r2SCAN with semicore states gives an O atom (bonded to 1 In, 1 Ga and 2 Zn at 1.94 to 2.18 Å) in amorphous InGaZnO4 with a low mass density of 4.75 g cm⁻³ (defect-free, quenched sample 8) (remark: such values missed their lab check; a learned potential made the glass) a ¹⁷O C_Q of -4.75 MHz.

HSE06 on r2SCAN geometries gives an O atom (bonded to 4 Zn; to 3 Zn without the defect; 3.77 Å from the defect) at interstitial H (charge +1; as a hydroxyl; nearest metals Zn at 2.3 Å, Zn at 2.4 Å, Zn at 2.4 Å, Zn at 2.6 Å and Zn at 2.7 Å) in amorphous In-Ga-Zn oxide (In:Ga:Zn = 1:1:4) (remark: such values missed their lab check; a learned potential made the glass; includes a lasting rearrangement of the glass) a ¹⁷O C_Q of 3.47 MHz.

HSE06 on r2SCAN geometries predicts that an O atom (bonded to 4 Zn; 3.61 Å from the defect) at interstitial H (charge -1; as a hydroxyl; nearest metals Zn at 2.2 Å, Zn at 2.3 Å, Zn at 2.4 Å, Zn at 2.6 Å and In at 2.8 Å) in a-In-Zn-O (cation ratio In:Zn = 1:3) (remark: such values missed their lab check; a learned potential made the glass; it may ionize in a larger cell; metals trap two of the electrons, and in HSE06 such forms are almost never as stable as charge +1) has a ¹⁷O C_Q of 2.07 MHz.